Calculated properties

r2SCAN+rVV10 run on α-cristobalite SiO₂(101) with a single-silanol density of 4.9 nm⁻², loss peak (mostly the Si-O stretch of O bonded to Al and Si) in the infrared difference spectrum (after less before, reacting groups only, field normal to the surface, 20 cm-1 line width) of the step Al-O-H* + HfCl4 → Al-O-HfCl3* + HCl (earlier: AlMe3 monomer binds at O-H and loses Me as CH4, then H2O replaces the grafted group's Me with OH, releasing CH4 (twice)), simulation cell of 1.6 nm² (remark: not checked against measurements; the product may have lower forms) finished: infrared intensity lost (per cell, as that of one line of the same height) = 49 km/mol
r2SCAN meta-GGA run on amorphous GaZnO_x (Ga/Zn = 1/1), Ga atom (bonded to 4 O; 3.42 Å from the defect) at an O vacancy holding one H (charge -1; as H on metal; the missing O was bonded to 1 Ga and 2 Zn; nearest metals Zn at 1.5 Å, Zn at 2.1 Å, Ga at 2.7 Å, Ga at 2.9 Å and Ga at 3.4 Å) (remark: such values missed their lab check; a learned potential made the glass; metals trap two of the electrons) finished: quadrupole coupling C_Q of ⁷¹Ga = 9.0 MHz, field-gradient asymmetry η = 0.17
HSE06//r2SCAN+rVV10 run on clean p(2×2)-reconstructed Ge(100) surface with asymmetric (buckled) dimers after uptake of 1.6 I atoms/nm², cell area 1.28 nm² (remark: r2SCAN+rVV10 missed its lab check on level shifts) finished: highest occupied level of the slab's upper half (relative to vacuum) = -5.51 eV, lowest unoccupied level of the slab's upper half (relative to vacuum) = -4.67 eV
r2SCAN meta-GGA run on polar orthorhombic hafnium oxide (Pca2₁), N incorporated on the O sublattice, O site type: 4 × Hf at mean 2.18 Å, spin polarization 1 μB at q = 0 and 0 μB at q = -1, metastable minimum used for q = 0 (remark: such energies were too low in their lab check) finished: vertical emission energy if radiative (electron capture at charge 0) = 2.83 eV, vertical photoionization energy (hole release from charge 0) = 2.10 eV
HSE06 (partly with r2SCAN force constants) + T-matrix and Boltzmann transport run on cubic boron nitride, H incorporated on the N sublattice, 1 x 10^20 uncharged defects per cm³, hydrogen relaxed away from the ideal site (remark: the same calculation in r2SCAN missed its lab check; from a small supercell, whose images affect the defect strongly; rough, as a distortion around the defect is nearly unstable) finished: lattice thermal conductivity at 300 K (with only the defect's mass change) = 790 W/(m K), lattice thermal conductivity at 300 K (with only the defect's force-constant change) = 314 W/(m K)
BEEF-vdW on rev-vdW-DF2 geometries run on clean wurtzite ZnO(101̄0), ordered monolayer of the thiol C11H24OS (R-SH → RS* + H*, R = 11-hydroxyundecyl, H* on a surface anion), 2.98 × 10¹⁴ molecules/cm², 1 per cell (remark: this kind of calculation missed its lab check; such changes were mostly too negative) finished: change in work function on coating (the step in the vacuum level, with no band bending) = -1.64 eV
RPBE//r2SCAN+rVV10 run on Co(0001) surface, no adsorbates or surface termination groups, reaction WF5* → WF4* + F* (further dissociation; following WF6 → WF5* + F*; the grafted W is bonded to five Co of the surface), surface supercell of 0.84 nm² (remark: not checked against measurements) finished: reaction energy = -0.44 eV, reaction energy (to the product, at the best site found) = -0.49 eV
DFT (PBEsol) run on fluorine impurity at a Σ13 (431)/[1̄11] symmetric tilt grain boundary in face-centered cubic copper, solute coverage of 1.02 nm⁻² (remark: the same calculation in r2SCAN missed its lab check) finished: segregation energy from its most stable site in bulk Cu (negative if bound) (most stable site) = -1.27 eV
HSE06 on r2SCAN geometries run on non-crystalline InGaZnO₄ formed by cooling at 3 kelvin per picosecond, O atom (bonded to 1 In, 1 Ga and 2 Zn; 3.24 Å from the defect) at an O vacancy (charge +2; the missing O was bonded to 2 In and 1 Ga; nearest metals Ga at 2.3 Å, In at 2.5 Å, Zn at 2.6 Å, In at 2.9 Å and Zn at 3.2 Å) (remark: such values missed their lab check; a learned potential made the glass; includes a lasting rearrangement of the glass) finished: quadrupole coupling C_Q of ¹⁷O = -2.91 MHz
r2SCAN on HSE06 geometries run on zinc-blende InP (F-43m), Se on P's site next to a vacancy of In, charge -1, spin 1/2, about Cs symmetry, nucleus: P with 3 In at 2.51 to 2.53 Å, 4.02 Å from the atom with the most spin, mean of 2 alike (remark: the isotropic part lacks core polarization) finished: isotropic ³¹P hyperfine coupling a = 68.8 MHz, axial ³¹P hyperfine coupling b (A∥ = a + 2b) = 8.75 MHz
ωB97M-V//ωB97X-D3(BJ) run on gas-phase dissociation TiPh(OMe)3⁺ → Ti(OMe)3⁺ + Ph (remark: not checked against measurements) finished: dissociation energy at 0 K = 1.60 eV
r2SCAN+rVV10 run on Pt(MeCp)Me3 adsorbed on fluorinated bixbyite Y2O3(111), with 3.1 bridging F per nm², intact molecule, surface coverage 0.52 nm^-2 finished: net Bader charge on the adsorbate = 0.00 e, vacuum level shift on adsorption = -0.19 eV
r2SCAN meta-GGA run on amorphous In-Ga oxide (In:Ga = 2:1), Ga atom (bonded to 4 O; to 5 O without the defect; 2.12 Å from the defect) at an O vacancy (charge +2; the missing O was bonded to 1 In and 2 Ga; nearest metals Ga at 2.1 Å, In at 2.2 Å, Ga at 2.6 Å, Ga at 2.8 Å and In at 3.6 Å) (remark: such values missed their lab check; a learned potential made the glass; includes a lasting rearrangement of the glass) finished: quadrupole coupling C_Q of ⁷¹Ga = 36.5 MHz, field-gradient asymmetry η = 0.42
PBEsol on HSE06 geometries run on bixbyite indium oxide, Tc incorporated on the In sublattice, charge +2, spin 1, on the In site with 6 O at a mean 2.19 Å, about C2 symmetry, nucleus: In with 6 O at 2.10 to 2.32 Å, 3.87 Å from the atom with the most spin, mean of 2 alike finished: quadrupole coupling eQVzz/h of ¹¹⁵In = -163 MHz, net spin on the atom (in its Voronoi cell) = 0.002 electrons
transition-state theory on r2SCAN+rVV10 run on GaN(0001) surface with hydrogen adatoms, reaction SiH2Cl2(g) + H* → SiH2Cl* + HCl(g) (exchange with a surface group; the molecule's Cl atom bonds to the surface group's H atom, and the rest of the molecule stays on the surface) at a surface Ga atom, 0.75 ML H coverage, 1.05 nm² surface cell (remark: not checked against measurements; the products lie above the transition state) finished: log10 of the rate of crossing the barrier in s⁻¹ (from the gas at 1 Torr, per free site, 700 °C) = 0.6, log10 of the rate of crossing the barrier in s⁻¹ (from the gas at 1 Torr, per free site, 900 °C) = 0.9, log10 of the rate of crossing the barrier in s⁻¹ (from the gas at 1 Torr, per free site, 1100 °C) = 1.1, log10 of the rate constant of crossing the barrier in s⁻¹ (from an intermediate, 700 °C) = 7.1, log10 of the rate constant of crossing the barrier in s⁻¹ (from an intermediate, 900 °C) = 8.0, log10 of the rate constant of crossing the barrier in s⁻¹ (from an intermediate, 1100 °C) = 8.7
TASK on r2SCAN geometries run on β-Ga₂O₃:Ti (C2/m, [Ti] = 6.3×10²⁰ cm⁻³, on 1.67% of Ga sites), dopants: neutral and periodic, site neighbors: 6 O, lattice: undoped r2SCAN, SOC: off (remark: not checked against measurements) finished: calculated mean energy of the majority-spin Ti d level in the gap (above the valence band edge) = 3.95 eV, calculated bottom of the majority-spin Ti d level in the gap (above the valence band edge) = 3.95 eV, calculated top of the majority-spin Ti d level in the gap (above the valence band edge) = 3.95 eV, filling of the majority-spin Ti d level in the gap = 98 %, share on Ti of the majority-spin Ti d level in the gap = 89 %
DFT (PBEsol) run on bare (0001)-oriented Ru, band of the scissor of CH2 bonded to C and three Ru (one mode per cell) at the reacting site before the step ZnEt* → Zn* + Et* (earlier: ZnEt2 dissociates at its bond to Et), simulation cell of 1.0 nm² (remark: such values missed their lab check in r2SCAN+rVV10) finished: harmonic wavenumber = 1063 cm-1
r2SCAN-D4/SMD//B3LYP-D4 run on the aqueous cleavage of the Si-O bond of Si(OH)2F-OSi(OH)3 (a cluster model of SiO2) by H3PO4, 6 further explicit waters, etchant at 1 mol/L, associative path (remark: this method missed its lab check) finished: Gibbs energy barrier at 25 °C (largest rise from the reactants or any minimum reached first) = 55.4 kJ/mol, log10 of the Eyring rate per bond in s⁻¹ (25 °C, 1 mol/L of etchant) = 3.1
RPBE on r2SCAN geometries run on hafnium carbide (Fm3̄m), interstitial Ir diffusion (remark: not checked against measurements) finished: migration barrier (in all three dimensions) = 1.77 eV, solution energy at the highest saddle (against bulk Ir) = 9.45 eV, energy of the true interstitial above the lowest form, where it takes a host atom's site = 0.88 eV, migration barrier as a true interstitial, never resting on a host atom's site = 0.89 eV
rev-vdW-DF2 on r2SCAN+rVV10 geometries run on a-Ta₃N₅, reaction Ta-N + H2 → Ta-H + H-N of one molecule with one Ta-N bond, at the bond with the lowest TS energy found (remark: barely checked against measurements; a learned potential made the glass; probably about 0.2 eV too low, to judge by coupled cluster on molecules; the search is unsure in glasses with a metal; the attacked bond doesn't fully break) finished: activation barrier (from the molecule's lowest state beside the bond) = 0.21 eV
harmonic transition-state theory on rev-vdW-DF2 run on reaction Ir(CH2CHCHCH2)(Cp)* → Ir(CH2CHCHCH2)* + (Cp)* on Ir(111) precovered with 5.6 NH per nm², A = 1.61 nm² (remark: this method missed its lab check on clean surfaces' barriers; the layer rearranges into a lower form than its reference; the layer has a lower arrangement that the search missed; counts from the reactant's rearranged layer; the top may be too high, as its layer is in a higher form than the reactant's; the search may have missed a lower arrangement of the layer; DFT didn't follow the whole path; may be too fast, as any rise to the separated fragments isn't counted) finished: log10 of the forward rate constant in s⁻¹ (200 °C) = -12.2, log10 of the forward rate constant in s⁻¹ (300 °C) = -8.0, log10 of the forward rate constant in s⁻¹ (400 °C) = -5.0
r2SCAN with half a core hole run on non-crystalline In–Ga–Zn oxide with [In]:[Ga]:[Zn] = 2:3:1, O atom (neighbours Ga at 1.81 Å (which has 4 O), Ga at 1.92 Å (5 O), In at 2.12 Å (6 O)), quenched structure 1, no defects, broadening of 1 eV, energy axis shifted so the ZnO peak matches experiment (remark: such values missed their lab check; a learned potential made the glass) finished: onset of the O K-edge absorption (where the cross-section reaches 0.25 Mb) = 532.56 eV, centroid of the O K-edge absorption (over 528 to 548 eV) = 539.17 eV, peak energy of the O K-edge absorption (1st of 2 peaks) = 538.2 eV, peak energy of the O K-edge absorption (2nd of 2 peaks) = 544.0 eV
r2SCAN meta-GGA run on monoclinic zirconia (P2₁/c), Ag incorporated on the Zr sublattice, M_tot = 0 μ_B at q = -1, M_tot = 1 μ_B at q = -2 (remark: this method missed its lab check) finished: transition level above valence band (-1/-2) = 1.55 eV, transition level below conduction band (-1/-2) = 2.60 eV
r2SCAN on HSE06 geometries run on carbon (Fd3̄m), substitutional Sc, charge 0, spin 1/2, about Cs symmetry, nucleus: C with 4 C at 1.52 to 1.54 Å, 3.63 Å from the atom with the most spin, mean of 2 alike finished: net spin on the atom (in its Voronoi cell) = 0.009 electrons